Computed values

gaseous chlorotrimethylsilane (SiMe3Cl), Si atom (bonded to 3 C and Cl), isolated gas-phase molecule | all-electron r2SCAN ΔSCF on r2SCAN+rVV10 geometries | EB(Si 2p3/2) − EB(Si 2p3/2 of Si bonded to 4 H in gas-phase SiH4): -0.29 eV
(101) face of alpha-cristobalite SiO2 with 2.4 O-bound trimethylsilyl groups and 2.4 OH groups per square nanometre, Si atom (in a molecule with no bond to the surface; bonded to 3 O and C) of intact adsorbed SiPh(OMe)3, θ = 0.61 nm⁻² | PBEsol ΔSCF on r2SCAN+rVV10 geometries (remark: not checked against measurements; one of several forms of this termination) | Si 2p3/2 CLS relative to the Si bound to 3 O and C in gas-phase phenyltrimethoxysilane: -0.19 eV
hydroxylated α-Al2O3(0001) (15.3 bridging OH/nm²), Si atom (in a molecule with no bond to the surface; bonded to O and 3 C) of intact adsorbed SiMe3(OEt), θ = 0.73 nm⁻² | r2SCAN ΔSCF on r2SCAN+rVV10 geometries (remark: not checked against measurements) | core-level Si 2p3/2 binding-energy shift (relative to Si bonded to O and 3 C in gaseous SiMe3(OEt)): -0.52 eV | initial-state part of the Si 2p3/2 shift (relative to Si bonded to O and 3 C in gaseous SiMe3(OEt)): 0.23 eV | final-state (screening) part of the Si 2p3/2 shift (relative to Si bonded to O and 3 C in gaseous SiMe3(OEt)): -0.75 eV
pristine β-Ga2O3(010), Si atom (bonded to 3 C and Cl) of intact adsorbed SiMe3Cl, θ = 0.73 nm⁻² | r2SCAN ΔSCF on r2SCAN+rVV10 geometries (remark: not checked against measurements; the surface is metastable, as it has a lower form; at best metastable, as a reacted form is lower) | Si 2p3/2 binding energy shift relative to Si bonded to 3 C and one Cl in gas-phase SiMe3Cl: 0.76 eV | initial-state Si 2p3/2 binding energy shift vs. Si bonded to 3 C and Cl in gas-phase SiMe3Cl: 1.76 eV | screening part of the silicon 2p3/2 chemical shift, ref. Si bound to 3 C and Cl in gaseous TMCS: -1.00 eV
adsorbate-free Ir(111), Si atom (in C4H12N2Si; bonded to 2 N, and to 2 Ir of the surface) of reacted SiH2(NMe2)2 (split into C4H12N2Si (on Ir) and 2 × H (on Ir)), θ = 0.98 nm⁻² | RPBE ΔSCF on r2SCAN+rVV10 geometries (remark: not checked against measurements; other products may be lower) | core-level Si 2p3/2 binding-energy shift (relative to Si bonded to 2 H and 2 N in gaseous SiH2(NMe2)2, after adding the adsorbate-free surface's work function): -0.93 eV
hydroxylated monoclinic ZrO2(-111) surface (4.5 bridging OH/nm²), Si atom (bonded to 3 O and C, and to O of the surface) of intact adsorbed Si(nPr)(OMe)3, θ = 0.75 nm⁻² | PBEsol ΔSCF on r2SCAN+rVV10 geometries (remark: not checked against measurements; a bond of the surface opens) | core-level Si 2p3/2 binding-energy shift (relative to Si bonded to 3 O and C in gaseous Si(nPr)(OMe)3): 0.04 eV
bare β-Si3N4(0001), Si atom (in C2H8NSi; bonded to 2 H and N, and to N of the surface) of reacted SiH3(NMe2) (split into C2H8NSi (on N and Si) and H (on Si)), coverage 0.67 per nm² | PBEsol ΔSCF on r2SCAN+rVV10 geometries (remark: not checked against measurements; the surface is metastable, as it has a lower form; other products may be lower) | core-level Si 2p3/2 binding-energy shift (relative to Si bonded to 3 H and N in gaseous SiH3(NMe2)): 0.67 eV
(110) surface of GaAs with one OH group bound to each outermost gallium atom and one hydrogen atom to each outermost arsenic atom, Si atom (in SiH3; bonded to 3 H, and to O of the surface) of the adsorbed product of the step O-H* + SiH3(NiPr2) → O-SiH3* + HNiPr2, θ = 0.74 nm⁻² | r2SCAN ΔSCF on r2SCAN+rVV10 geometries (remark: not checked against measurements; the surface is metastable, as it has a lower form; the product may have lower forms) | Si 2p3/2 CLS (reference: Si bonded to 3 H and N in SiH3(NiPr2) gas): -0.60 eV | Si 2p3/2 initial-state shift with respect to Si bound to 3 H and N in the gas-phase SiH3(NiPr2) molecule: 0.52 eV | final-state relaxation contribution to the Si 2p3/2 BE shift with respect to the Si atom bonded to 3 H and N in the gas-phase SiH3(NiPr2) molecule: -1.12 eV
clean (100) surface of silicon with p(2×2) ordering of buckled dimers, Si atom (in Cl3Si; bonded to 3 Cl, and to Si of the surface) of the adsorbed product of the step SiCl3* → SiCl2* + Cl* (earlier: Si2Cl6 dissociates at its bond to SiCl3; SiCl3 = trichlorosilyl), θ = 0.85 nm⁻² | r2SCAN ΔSCF on r2SCAN+rVV10 geometries (remark: not checked against measurements; the product may have lower forms) | Si 2p3/2 core-electron binding energy shift (ΔCEBE) relative to Si bound to 3 Cl and Si in an isolated Si2Cl6 molecule: -1.81 eV | initial-state Si 2p3/2 binding energy shift with respect to Si bound to 3 Cl and another Si in gaseous Si2Cl6: -0.05 eV | core-hole screening contribution to the Si 2p3/2 binding energy shift with respect to Si bound to 3 Cl and another Si in gaseous Si2Cl6: -1.76 eV
bare GaN(10-10), Si atom (bonded to 4 F, and to N of the surface) of intact adsorbed SiF4, coverage 1.01 per nm² | HSE06 ΔSCF on r2SCAN+rVV10 geometries (remark: not checked against measurements; partly dissociated, with a bond stretched by over 18%) | EB(Si 2p3/2) − EB(Si 2p3/2 of Si bonded to 4 F in gas-phase SiF4): -3.31 eV